When Y3Cu4Ge2Si2 (Immm) is calculated with DFT (r2SCAN), the interband contribution to ε2 at 3 eV is 16 and the interband contribution to ε2 at 5 eV is 9.1. When TiV3Sb2(PO4)6 (No. 1) is calculated with r2SCAN+U, the 24 component of the elastic stiffness tensor in Voigt notation is 1.9 GPa, the 25 component of the elastic stiffness tensor in Voigt notation is 4.2 GPa, the 26 component of the elastic stiffness tensor in Voigt notation is 1.3 GPa, the 34 component of the elastic stiffness tensor in Voigt notation is 2.8 GPa, the 35 component of the elastic stiffness tensor in Voigt notation is -1.3 GPa and the 36 component of the elastic stiffness tensor in Voigt notation is 3.1 GPa. We ran r2SCAN shifted to the HSE06 gap on AcZn3N3 (No. 176) and found that its static refractive index n(0) is 2.49, its electronic contribution to the dielectric constant is 6.21, its refractive index at a wavelength of 589 nm is 2.62, its static electronic birefringence is 0.161, its birefringence at a wavelength of 589 nm is 0.029 and its photon energy hν at the 1 per micron onset of direct absorption is 1.55 eV. When CaHf2Pd3 (P4/mmm) is calculated with DFT (r2SCAN), the 11 component of the elastic stiffness tensor in Voigt notation is 153 GPa, the 12 component of the elastic stiffness tensor in Voigt notation is 92.0 GPa, the 13 component of the elastic stiffness tensor in Voigt notation is 65.0 GPa, the 33 component of the elastic stiffness tensor in Voigt notation is 168 GPa, the 44 component of the elastic stiffness tensor in Voigt notation is 25.9 GPa and the 66 component of the elastic stiffness tensor in Voigt notation is 48.9 GPa.